According to HSE06 hybrid DFT, a neutral Mg vacancy defect (Vac(Mg)) (next to 6 Mg, 4 Pt and 2 Zr) in Mg3Pt2Zr in Pmc21 (pure-element reservoirs, 24-atom supercell) (remark: doubtful: it includes the strain energy of another functional's geometry) has a formation enthalpy of 1.55 eV.

At the r2SCAN+rVV10 level, the neutral O self-interstitial (O(i)) in AgCsO in I4/mmm (pure-element reservoirs, 36-atom supercell) (remark: doubtful: it includes the strain energy of another functional's geometry) shows a formation enthalpy of 0.01 eV.

At the r2SCAN meta-GGA level, the neutral Ag self-interstitial (Ag(i)) in AgF6KRu in P312 (pure-element reservoirs, 27-atom supercell) shows a formation enthalpy of 0.77 eV.

According to r2SCAN meta-GGA, neutral F in an interstitial position (F(i)) in Cd6STe5 in P3m1 (pure-element reservoirs, 36-atom supercell) has a formation enthalpy of -2.07 eV.

According to DFT-LDA, a neutral Ge vacancy defect (Vac(Ge)) (site 1 of 2) in Ge2HfO8Ti in Imm2 (pure-element reservoirs, 24-atom supercell) (remark: doubtful: it includes the strain energy of another functional's geometry) has a formation enthalpy of 11.56 eV.

At the r2SCAN+rVV10 level, a neutral Al-on-Ti antisite in TiNbCo4Al2 in P-4m2 (32-atom cell, from the pure elements) shows a formation enthalpy of -0.16 eV.

According to HSE06 hybrid DFT, a neutral Sn vacancy defect (Vac(Sn)) in PtS7Sn3Te in R3m (pure-element reservoirs, 24-atom supercell) has a formation enthalpy of 2.03 eV.

At the GGA-PBEsol level, a neutral Mg vacancy defect (Vac(Mg)) (site 3 of 3) in Mg7Zn in P3m1 (72-site supercell, μ_Mg at the Mg-rich limit) shows a formation enthalpy of 0.78 eV.

According to PET-OMat-S (machine-learned potential), a neutral Co-on-Zr antisite (Co(Zr)) in Co7Ge6Zr4 in Im-3m (pure-element reservoirs, 34-atom supercell) has a formation enthalpy of 3.07 eV.

At the PET-OMat-S (machine-learned potential) level, a neutral In vacancy defect (Vac(In)) in B2InTa3 in P63/mmc (pure-element reservoirs, 36-atom supercell) shows a formation enthalpy of 2.26 eV.

According to PET-OMat-S (machine-learned potential), a neutral Ge vacancy defect (Vac(Ge)) (site 1 of 3) in Ge4Nb3Ti3 in Amm2 (pure-element reservoirs, 40-atom supercell) has a formation enthalpy of 2.76 eV.

At the rev-vdW-DF2 level, a neutral Ca vacancy in CaPt3P in Pm (30-atom cell, from the pure elements) (remark: doubtful: it includes the strain energy of another functional's geometry) shows a formation enthalpy of 3.77 eV.

At the GGA-PBEsol level, a neutral Si-on-Sn antisite (Si(Sn)) in Ge3Si4Sn in Amm2 (pure-element reservoirs, 32-atom supercell) shows a formation enthalpy of -0.56 eV.

According to OFR2, a neutral Nb vacancy (site 3 of 3) in TiNb2N3 in P-6m2 (48-atom cell, from the pure elements) (remark: doubtful: it includes the strain energy of another functional's geometry) has a formation enthalpy of 3.36 eV.

According to r2SCAN meta-GGA, the neutral Ti self-interstitial (Ti(i)) in InN2Ti3 in P63/mmc (pure-element reservoirs, 48-atom supercell) (remark: doubtful) has a formation enthalpy of 6.24 eV.

According to r2SCAN meta-GGA, a neutral Ga-on-Pd antisite (Ga(Pd)) (site 5 of 5) in GaPd14V in P4/mmm (pure-element reservoirs, 32-atom supercell) has a formation enthalpy of -1.74 eV.

At the r2SCAN+rVV10 level, a neutral Fe vacancy (next to 6 Fe and 8 Ti) in Ti4Fe5Al in P4/mmm (40-atom cell, from the pure elements) (remark: doubtful: it includes the strain energy of another functional's geometry) shows a formation enthalpy of 2.20 eV.

At the DFT-LDA level, a neutral Ca interstitial in Ca2CuN2 in I4/mmm (25-atom cell, from the pure elements) (remark: doubtful: it includes the strain energy of another functional's geometry) shows a formation enthalpy of 0.65 eV.

According to N12, a neutral vanadium-on-La antisite in La2O6VZn in R-3 (pure-element reservoirs, 30-atom supercell) (remark: doubtful: it includes the strain energy of another functional's geometry) has a formation enthalpy of 5.07 eV.

According to DFT-LDA, a neutral V vacancy (site 1 of 3) in TiV3O8 in Pm (24-atom cell, from the pure elements) (remark: doubtful: it includes the strain energy of another functional's geometry) has a formation enthalpy of 4.33 eV.

According to r2SCAN meta-GGA, a neutral Pt vacancy defect (Vac(Pt)) in Pd7Pt2 in P-62m (27-site supercell, μ_Pd at the Pd-rich limit) has a formation enthalpy of 1.37 eV.

At the HSE06 hybrid DFT level, a neutral As vacancy defect (Vac(As)) (site 1 of 2) in As2B4PSb in R3m (pure-element reservoirs, 32-atom supercell) (remark: doubtful: it includes the strain energy of another functional's geometry) shows a formation enthalpy of 4.34 eV.

At the HSE06 hybrid DFT level, a neutral N vacancy defect (Vac(N)) (site 6 of 6) in HfN6TiZr4 in P3m1 (pure-element reservoirs, 36-atom supercell) (remark: doubtful: it includes the strain energy of another functional's geometry) shows a formation enthalpy of 3.32 eV.

At the PET-OMat-S (machine-learned potential) level, a neutral Co vacancy defect (Vac(Co)) (site 3 of 3) in Co2FeHf3 in P-3m1 (pure-element reservoirs, 36-atom supercell) shows a formation enthalpy of 1.31 eV.